DFT results

| crystal | symmetry | case | method | remark | highest optical phonon frequency at Γ [cm-1] |
|---|---|---|---|---|---|
| SrH4O2BrCl | Cm | - | PBEsol | without LO-TO splitting | 3422 |
| In2YbSb2 | No. 164 | - | HSE06 | without LO-TO splitting | 132 |
| PbZnAg2Te4 | No. 121 | - | r2SCAN | without LO-TO splitting | 177 |
| V3NbPt4 | No. 139 | fixed Co4NbV3 cell | PBEsol | without LO-TO splitting | 379 |
| NiFeP | No. 189 | shear strain of +3.6% between the [11-20] and [0001] directions | SevenNet-l3i5 (machine-learned potential) | without LO-TO splitting | 415 |
| SnCdAu2S3Se | No. 8 | - | HSE06 | without LO-TO splitting | 367 |
| Nb3W2 | I4/mmm | - | PET-OMat-S (machine-learned potential) | without LO-TO splitting | 234 |
| Ba2TaSnO6 | P4/mmm | +1.5% uniaxial strain along [110], other dimensions held | MACE-MPA-0 (machine-learned potential) | without LO-TO splitting | 573 |